Computed values

When AlRu5Ti4 [#123] (uniaxial strain ε = -1.2% along [100]) is calculated with r²SCAN, the lattice constant c is 15.25 Å, the density is 8.501 g/cm³, the mean distance to the nearest neighbour is 2.617 Å, the shortest distance from Ru to its first shell of neighbours is 2.594 Å, the longest distance from Ru to its first shell of neighbours is 2.688 Å and the mean transverse strain is 0.255 %.
We ran GGA-PBEsol on La4Ge2SSe [#65] and found that its volume is 27.6 Å³ per atom.
When Al5Cu2AgNi2 [#12] ((010) plane strained biaxially by +1.2%) is calculated with r²SCAN, the longest distance from Ni to its first shell of neighbours is 2.807 Å and the strain normal to the (010) plane is -0.749 %.
When Sc2PBi [#194] is calculated with TM, the density of states within about 0.2 eV of the Fermi level is 0.639 states/eV per atom.
When Ag3AsS3Te [#160] is calculated with DFT-LDA, the calculated band gap is 0.26 eV.
When GaAlIn3P2As3 [#6] (uniaxial strain ε = -1.6% along [001]) is calculated with r²SCAN, the mean electron effective mass is 0.09 electron masses.
When V2Ca3O8 [#12] (uniaxial strain ε = -0.75% along [010]) is calculated with r²SCAN, the volume is 12.9 Å³ per atom.
We ran r²SCAN on NbHf2TiO8 [#8] (ε = +2.4% along [001], all other strain components zero) (remark: doubtful: the average over energy may be far from the value at the Fermi level itself, and can even change the other way) and found that its density of states within about 0.4 eV of the Fermi level is 0.536 states/eV per atom.